Simulation summary

r²SCAN+rVV10 predicts that NH3OF4 [R3m] has a net moment of 0.0 μB per atom.